r²SCAN predicts that the Cl(C)–V(C) pair in 4H-carborundum (polytype 4H, defect charge +2, local symmetry C1) has a mean separation of the defect's chlorine atom from 3 neighbouring silicon atoms of 2.252 angstrom and a net spin magnetic moment of 1 Bohr magnetons.